With PBE, we obtain for a neutral Ga vacancy (V_Ga) (site 1 of 2) in GaAlN2 in P3m1 (32-site supercell, all Δμ = 0 relative to the elemental phases) a ΔEf of 7.05 eV.